## ZnInGaO₄ (R3m, rhombohedral), boron interstitial, ordered model, charge +3, no free-carrier scattering, 1e20 defects/cm³
HSE06 (partly with r²SCAN force constants) + T-matrix and Boltzmann transport results
remark: the same calculation in r2SCAN missed its lab check on dopants that give free carriers; the defect's scattering is probably a little low; the real, disordered material conducts heat much less well
average phonon-defect scattering rate at 0.5 THz due to force-constant changes only: 0.23 ns⁻¹
average phonon-defect scattering rate at 1 THz due to force-constant changes only: 5.0 ns⁻¹
average phonon-defect scattering rate at 1.5 THz due to force-constant changes only: 52 ns⁻¹
average phonon-defect scattering rate at 2 THz due to force-constant changes only: 190 ns⁻¹
average phonon-defect scattering rate at 3 THz due to force-constant changes only: 110 ns⁻¹
average phonon-defect scattering rate at 4 THz due to force-constant changes only: 140 ns⁻¹

## diamond (C), magnesium interstitial, charge -2, no free-carrier scattering, 1e20 defects/cm³
r²SCAN + T-matrix and Boltzmann transport results
remark: this method missed its lab check on dopants that give free carriers
average phonon-defect scattering rate at 4 THz due to force-constant changes only: 1.5 ns⁻¹
average phonon-defect scattering rate at 6 THz due to force-constant changes only: 9.0 ns⁻¹
average phonon-defect scattering rate at 8 THz due to force-constant changes only: 37 ns⁻¹
average phonon-defect scattering rate at 12 THz due to force-constant changes only: 240 ns⁻¹
average phonon-defect scattering rate at 16 THz due to force-constant changes only: 280 ns⁻¹
average phonon-defect scattering rate at 24 THz due to force-constant changes only: 220 ns⁻¹

## zinc-blende GaAs (F-43m), interstitial Co, charge +1, 2 unpaired electrons, no free-carrier scattering, 1e20 defects/cm³
r²SCAN + T-matrix and Boltzmann transport results
remark: this method missed its lab check on dopants that give free carriers; the defect's scattering is probably a little low; leaves out scattering by the defect's spin or reorientation
average phonon-defect scattering rate at 0.5 THz due to force-constant changes only: 0.0057 ns⁻¹
average phonon-defect scattering rate at 1 THz due to force-constant changes only: 0.11 ns⁻¹
average phonon-defect scattering rate at 1.5 THz due to force-constant changes only: 0.99 ns⁻¹
average phonon-defect scattering rate at 2 THz due to force-constant changes only: 12 ns⁻¹
average phonon-defect scattering rate at 3 THz due to force-constant changes only: 19 ns⁻¹
average phonon-defect scattering rate at 4 THz due to force-constant changes only: 7.5 ns⁻¹

## alpha-Al₂O₃ (R-3c, rhombohedral), hydrogen at the oxygen position, charge -2, 1 unpaired electron, H relaxed off the site, like an interstitial beside a vacancy, no free-carrier scattering, 1e20 defects/cm³
r²SCAN + T-matrix and Boltzmann transport results
remark: this method missed its lab check on dopants that give free carriers; the defect's scattering is probably a little low; leaves out scattering by the defect's spin or reorientation
average phonon-defect scattering rate at 2 THz due to force-constant changes only: 5.5 ns⁻¹
average phonon-defect scattering rate at 3 THz due to force-constant changes only: 80 ns⁻¹
average phonon-defect scattering rate at 4 THz due to force-constant changes only: 240 ns⁻¹
average phonon-defect scattering rate at 6 THz due to force-constant changes only: 230 ns⁻¹
average phonon-defect scattering rate at 8 THz due to force-constant changes only: 180 ns⁻¹
average phonon-defect scattering rate at 12 THz due to force-constant changes only: 210 ns⁻¹

## β-Si₃N₄ (P6₃/m, hexagonal), gold interstitial, charge +1, no free-carrier scattering, 1e20 defects/cm³
PBEsol (partly with r²SCAN force constants) + T-matrix and Boltzmann transport results
remark: the same calculation in r2SCAN missed its lab check on dopants that give free carriers; the defect's scattering is probably a little low; this method makes the pure crystal's conductivity far too high
average phonon-defect scattering rate at 2 THz due to force-constant changes only: 0.78 ns⁻¹
average phonon-defect scattering rate at 3 THz due to force-constant changes only: 11 ns⁻¹
average phonon-defect scattering rate at 4 THz due to force-constant changes only: 6.8 ns⁻¹
average phonon-defect scattering rate at 6 THz due to force-constant changes only: 19 ns⁻¹
average phonon-defect scattering rate at 8 THz due to force-constant changes only: 21 ns⁻¹
average phonon-defect scattering rate at 12 THz due to force-constant changes only: 41 ns⁻¹

## ZnO, cobalt at the zinc position, neutral, 3 unpaired electrons, 1e20 defects/cm³
PBEsol (partly with r²SCAN force constants) + T-matrix and Boltzmann transport results
remark: the same calculation in r2SCAN missed its lab check; leaves out scattering by the defect's spin or reorientation; the change in the bonds probably reaches beyond the atoms calculated; the longest shear waves are probably too slow; sensitive to a small gap between the defect's levels
average phonon-defect scattering rate at 0.5 THz due to force-constant changes only: 0.0022 ns⁻¹
average phonon-defect scattering rate at 1 THz due to force-constant changes only: 0.035 ns⁻¹

## Ge, substitutional manganese, neutral, 3 unpaired electrons, 1e20 defects/cm³
HSE06 (partly with r²SCAN force constants) + T-matrix and Boltzmann transport results
remark: the same calculation in r2SCAN missed its lab check; leaves out scattering by the defect's spin or reorientation; from a small supercell, whose images affect the defect strongly
average phonon-defect scattering rate at 0.5 THz due to force-constant changes only: 0.22 ns⁻¹
average phonon-defect scattering rate at 1 THz due to force-constant changes only: 5.4 ns⁻¹
average phonon-defect scattering rate at 1.5 THz due to force-constant changes only: 95 ns⁻¹
average phonon-defect scattering rate at 2 THz due to force-constant changes only: 140 ns⁻¹
average phonon-defect scattering rate at 3 THz due to force-constant changes only: 74 ns⁻¹
average phonon-defect scattering rate at 4 THz due to force-constant changes only: 23 ns⁻¹

## rutile SnO₂ (P4₂/mnm, tetragonal), copper at the tin position, charge -1, 2 unpaired electrons, no free-carrier scattering, 1e20 defects/cm³
PBEsol (partly with r²SCAN force constants) + T-matrix and Boltzmann transport results
remark: the same calculation in r2SCAN missed its lab check on dopants that give free carriers; the defect's scattering is probably a little low; leaves out scattering by the defect's spin or reorientation
average phonon-defect scattering rate at 1.5 THz due to force-constant changes only: 0.47 ns⁻¹
average phonon-defect scattering rate at 2 THz due to force-constant changes only: 1.7 ns⁻¹
average phonon-defect scattering rate at 3 THz due to force-constant changes only: 34 ns⁻¹
average phonon-defect scattering rate at 4 THz due to force-constant changes only: 53 ns⁻¹
average phonon-defect scattering rate at 6 THz due to force-constant changes only: 66 ns⁻¹
average phonon-defect scattering rate at 8 THz due to force-constant changes only: 64 ns⁻¹